First-principles data

BaGe<sub>2</sub>NbN<sub>5</sub> (P2<sub>1</sub>2<sub>1</sub>2<sub>1</sub>, no. 19) / r2SCAN / density: 5.39 g/cc / energy above the convex hull of competing phases: 43 meV atom⁻¹ / atomisation energy per atom: 5.13 eV atom⁻¹